{"compound": "SiPF7", "space_group": "R3m", "system": "(10-14) surface", "method": "r²SCAN+rVV10", "surface energy [J/m^2]": 0.1}
{"compound": "cubic GeV2O4", "space_group": "No. 227", "method": "r²SCAN+U", "crystallographic density Dx [g cm⁻³]": 5.29, "energy relative to competing phases [meV/atom]": 76}
{"compound": "cubic Ta3Sb", "space_group": "No. 223", "system": "(100) surface plane", "method": "DFT-PBEsol", "WF [eV]": 4.0}
{"compound": "orthorhombic tantalum oxynitride", "space_group": "No. 61", "method": "DFT-r2SCAN", "net magnetic moment μ [μB/atom]": 0.0}
{"compound": "orthorhombic CuBe2BS4", "space_group": "No. 31", "method": "DFT-PBEsol", "G-modulus [GPa]": 67, "modulus of elasticity in tension [GPa]": 166}
{"compound": "orthorhombic AlGe", "space_group": "No. 61", "system": "temperature: 300", "method": "Boltzmann equation in the hybrid HSE06", "mean fractional phonon linewidth ⟨Γ/ω⟩ at T = 300 K from HSE06 [%]": 1.7, "coherence fraction κC/κL at 300 K (HSE06, BTE) [%]": 2.54}
{"compound": "Ag3Au2In", "space_group": "P-3m1", "method": "DFT-r2SCAN", "remark": "with spin-orbit coupling", "energy relative to competing phases [meV/atom]": 43}
{"compound": "monoclinic NbVO5", "space_group": "No. 9", "method": "r²SCAN+U", "G-modulus [GPa]": 32, "modulus of elasticity in tension [GPa]": 78}
{"compound": "tetragonal vanadium antimonate", "space_group": "No. 109", "system": "temperature: 300, grain: 50", "method": "r²SCAN+U", "four-phonon contribution to the total scattering rate of heat-carrying phonons at 300 K (BTE, r2SCAN+U) [%]": 1.9, "Λ50 (r2SCAN+U phonon BTE, 300 K) [nm]": 105.6, "normalised phonon thermal conductivity κph/κph,bulk at grain size d = 50 nm and T = 300 K (r2SCAN+U) [%]": 37}
{"compound": "tetragonal CsMnBi", "space_group": "No. 129", "method": "r²SCAN+rVV10", "formation energy from the elements [eV atom⁻¹]": -0.4}
{"compound": "CuCo2O4", "space_group": "I41/amd", "method": "r²SCAN+U", "crystallographic density Dx [g cm⁻³]": 6.31, "energy relative to competing phases [meV/atom]": 2}
{"compound": "orthorhombic Fr4SF2", "space_group": "No. 65", "method": "DD-r²SCANH with spin-orbit coupling", "DD-r²SCANH direct–fundamental gap difference Eg,dir − Eg [eV]": 0.22}
{"compound": "La2Fe2Si2N", "space_group": "C2/m", "method": "r²SCAN+DMFT at 600 K with a fixed double counting, paramagnetic, with an assumed rate for phonons", "remark": "with mostly assumed scattering", "ρ(T = 600 K) calculated within DMFT [μΩ·cm]": 145, "paramagnetic DMFT Seebeck coefficient at 600 K [μV K⁻¹]": -14}
{"compound": "ErWB4", "space_group": "Pbam", "method": "DFT-r2SCAN", "bulk modulus B [GPa]": 235}
{"compound": "orthorhombic Zn2SbAs", "space_group": "No. 29", "method": "r²SCAN+rVV10", "formation energy from the elements [eV atom⁻¹]": -0.1}
{"compound": "AlBS3", "space_group": "Cc", "method": "r²SCAN+rVV10", "crystallographic density Dx [g cm⁻³]": 2.51, "energy relative to competing phases [meV/atom]": 89, "E_coh [eV atom⁻¹]": 4.62}
{"compound": "orthorhombic CaInB3O7", "space_group": "No. 35", "method": "DFT-r2SCAN", "cell volume per atom [Å3/atom]": 9}
{"compound": "cubic PdGeS", "space_group": "No. 198", "system": "temperature: 600, bands: hse06, carriers: holes, doping: 19", "method": "strained cells' levels (r²SCAN, without spin-orbit coupling)", "hole deformation potential [eV]": 2.1}
{"compound": "tetragonal Li2HgSiSe4", "space_group": "No. 121", "method": "r²SCAN+rVV10", "crystallographic density Dx [g cm⁻³]": 4.92, "energy relative to competing phases [meV/atom]": -10, "E_coh [eV atom⁻¹]": 3.28}
{"compound": "tetragonal BeCN2", "space_group": "No. 122", "method": "r²SCAN+rVV10", "formation energy from the elements [eV atom⁻¹]": -0.6}
{"compound": "monoclinic niobium dioxide", "space_group": "No. 14", "method": "DFT-r2SCAN", "crystallographic density Dx [g cm⁻³]": 5.90, "energy relative to competing phases [meV/atom]": -22, "E_coh [eV atom⁻¹]": 6.83, "measured": "NbO2 (I41/a): density 5.9 g/cm³ (X-ray); NbO2 (tetragonal, I41/a): cohesive energy 6.9272 eV per atom (0 K)"}
{"compound": "tetragonal magnesium germanium nitride", "space_group": "No. 115", "method": "r²SCAN+rVV10", "bulk modulus B [GPa]": 172}
{"compound": "Cr2AlGe3", "space_group": "C2", "method": "DFT-r2SCAN", "cell volume per atom [Å3/atom]": 15}
{"compound": "cubic Cr3Co2SiN", "space_group": "No. 227", "method": "DFT-PBEsol", "remark": "the magnetic order is undecided", "net magnetic moment μ [μB/atom]": 0.0}